Calculated properties

Crystal	Symmetry	System	Method	Remark	Result
Pt<sub>3</sub>Pd<sub>2</sub>	C2/m	-	GGA-PBEsol	-	atomic volume 14.8 Å^3/atom
TiAl	Amm2	-	EAM (force field)	doubtful: it relaxed to a cell whose proportions differ from the given one's by over 8%	mixing energy relative to Ti and Al in the P63/mmc structure -355.1 meV per atom
orthorhombic WTe<sub>2</sub>	-	Cl substituting for Te (site 3 of 4), 1 in every 16 substituted	optB88-vdW	doubtful: it includes the strain energy of another functional's geometry	ΔE<sub>sub</sub> -0.79 eV
Fe2As	P4/nmm	Ni substituting for Fe (12-fold site), 1 in 16	r²SCAN	-	density of states within about 0.4 eV of the Fermi energy 0.581 states/eV per atom; spin polarization ratio near the Fermi energy -32.91 %; M<sub>tot</sub> per cell 41.64 μB; max. atomic spin moment m<sub>s</sub> 2.954 μB